Task: estimate the B3LYP-D4/C-PCM with no outer waters result for aqueous-phase [Ge(C$_6$H$_6$O$_7$)(OH)$_2$(H$_2$O)] (trigonal bipyramidal, singlet, ligand bound by 1 alcohol O and 1 carboxyl O, protonated at carboxyl O ×2; ligand, in any protonation state: citrate).
Answer: highest ν$_{harm}$ 3788 1/cm

Task: estimate the HISS result for fluorine interstitial defect in a-In-Zn-O, In/Zn = 5/1 (fluoride site at q = -1, F–In bond lengths 2.12, 2.19 and 2.35 Å, E$_F$ at the CBM, referenced to ½F$_2$) (remark: a learned potential made the glass; not checked against measurements; one site in one model).
Answer: formation energy of the defect in the -1 charge state -3.87 eV

Q: What does PBE0-D3(BJ) give for gaseous [Hf(OMe)4]2?
A: The dipole moment of the molecule, μ is 0.06 D, the orbital energy of the HOMO is -7.34 eV, the computed HOMO–LUMO gap is 7.05 eV, the zero point energy is 873.7 kJ mol⁻¹, the S°_298 is 877 J/(mol K) and the strongest infrared absorption peak, harmonic wavenumber is 1210 1/cm.

Q: What does HSE06 ΔSCF on r2SCAN geometries give for an O atom (neighbours Zn at 1.91 Å (which has 4 O), In at 2.11 Å (5 O), In at 2.15 Å (3 O); 3.48 Å from the defect) at an O vacancy holding one H (charge -1; as H on metal; the missing O was bonded to 2 In and 1 Ga; nearest metals Zn at 1.7 Å, In at 2.0 Å, In at 2.5 Å, Zn at 3.0 Å and Ga at 3.5 Å) in a-InGaZnO$_4$ cooled at a rate of 270 × 10¹² K/s (remark: not checked against measurements; a learned potential made the glass; it may ionize in a larger cell; metals trap two of the electrons, and in HSE06 such forms are almost never as stable as charge +1; without the cell's charged background, about 0.2 eV higher per unit of positive charge)?
A: The O 1s core-level shift (CLS) from the mean O binding energy in the pristine film is -1.56 eV.

Q: What does GGA-PBEsol give for the band of the Sn-O stretch of OH bonded to Sn (mixed with the torsion of OH bonded to Sn; 6 modes per cell) on hydroxylated rutile SnO2(110), with 4.7 terminal OH and 4.7 bridging OH per nm² (1.3 nm² cell) (remark: such values missed their lab check in r2SCAN+rVV10)?
A: The harmonic vibrational frequency (intensity-weighted average) is 505 1/cm.

Q: What does HSE give for a vacancy of O in Si2N2O (Cmc21) (net spin 1 μB at charge -1 and 0 μB at charge -2) (remark: a lower electronic state was found; such barriers missed their lab check, and real ones can be far lower)?
A: The classical barrier for electron capture at charge state -1 (configuration-coordinate diagram) is 0.18 eV and the E$_b$ (Marcus), electron capture, q = -1 is 0.19 eV.

Q: What does RPBE on r2SCAN geometries give for substitutional Co on the Cu site at the maximum of the generalized stacking fault energy (GSFE) curve for 1/2[1$\bar{1}$0] slip on the (110) plane in Cu (No. 225) (remark: not checked against measurements)?
A: The E$_{seg}$ at the site nearest the fault plane, negative for binding is 0.093 eV and the E$_{seg}$ at the most stable site near the fault, negative for binding is 0.008 eV.

Q: What does RPBE//r2SCAN+rVV10 give for the reaction Ni* + 2 Cl* + Hdmae(g) → Ni vacancy + NiCl(dmae)(g) + HCl(g) (dmae = 2-dimethylaminoethoxide) at a top Ni atom (originally bonded to 5 Cl) on (10$\bar{1}$4) NiCl$_2$ surface (1.44 nm² slab cell) (remark: r2SCAN+rVV10 missed its lab check on which materials etch)?
A: The net reaction energy per atom removed is 1.40 eV.

Task: estimate the rev-vdW-DF2 result for adsorbed CH$_3$C(CH$_3$)CHC(CH$_3$)CH$_3$ on Ru(10$\bar{1}$5).
Answer: adsorbate net charge from Bader charge analysis -0.26 e, adsorbate-induced work function change, one adsorbate per 1.35 nm² -0.53 eV and highest harmonic wavenumber of the adsorbate 3042 1/cm

Q: What does HSE give for a platinum substitutional on boron ($\mathrm{Pt_{B}}$) in hexagonal BN (chemical potentials referenced to the elemental phases) (remark: a hybrid suits this metal reservoir poorly; not checked against measurements)?
A: The defect formation energy at the valence band maximum (q = -3) is 21.64 eV.

Task: estimate the GGA-PBEsol result for the band of the Si-O stretch of OH bonded to Ru and Si (mixed with the motion of the slab's own bonds; bend of CH bonded to two C and Ru; one mode per cell) at the reacting site after the step O-H* + Ru(EtCp)(dmpd) → O-Ru(EtCp)* + Hdmpd (dmpd = 2,4-dimethylpentadienyl) on alpha-cristobalite SiO$_2$ (101) surface carrying 4.9 × 10¹⁴ single silanols/cm² (1.6 nm² per periodic cell) (remark: such values missed their lab check in r2SCAN+rVV10; the product may have lower forms).
Answer: harmonic vibrational frequency 834 1/cm

Task: estimate the LAK + Boltzmann transport with a constant mean free path result for B2 GaRu (No. 221) (geometry optimized at the r²SCAN level) (remark: the same calculation in r2SCAN missed its lab check).
Answer: weak-field ordinary Hall coefficient at 295 K 1.51 ×10⁻¹⁰ m³/C

Q: What does rev-vdW-DF2 give for adsorbed CH$_3$CH$_2$CH$_2$C on N/Ti-terminated TiN(100) (remark: this method missed its lab check)?
A: The formation energy referenced to gas-phase CH$_4$ and H$_2$ is 4.02 eV.

Task: estimate the ωB97M(2)//PBE0-D3(BJ) result for the gas-phase reaction Zr(NEt2)(OMe)3 → Zr(NHEt)(OMe)3 + C2H4 (remark: not checked against measurements).
Answer: enthalpy of activation, ΔH‡, at T = 298 K for one step 275.2 kJ mol⁻¹

Task: estimate the r2SCAN+rVV10 result for the reaction SnH4(g) → SnH3* + H* (dissociative adsorption) at two bonded surface atoms (bare Ge and bare Ge) on otherwise H-covered Ge(110) (1.36 nm² cell).
Answer: ΔE$_{ZPE}$ of the intrinsic activation barrier (adsorbed state → TS) -0.01 eV, ZPE(TS) − ZPE(separated reactants) 0.02 eV, ZPE correction to the adsorption energy of the unreacted adsorbed state 0.03 eV and ΔZPE of reaction (separated reactants → product) 0.07 eV

Q: What does harmonic transition-state theory on RPBE//rev-vdW-DF2 give for CHCHCCHCH* dissociation into CHCHC* and C$_2$H$_2$* on the Al-terminated θ-CuAl$_2$(001) surface (remark: a much lower path may exist)?
A: The base-10 logarithm of the forward reaction rate constant in s⁻¹ at 200 °C is -3.6, the base-10 logarithm of the forward reaction rate constant in s⁻¹ at 300 °C is -0.7, the base-10 logarithm of the forward reaction rate constant in s⁻¹ at 400 °C is 1.3 and the log10 of the site-normalized backward rate constant in s⁻¹ at unit coverages, 300 °C is 3.1.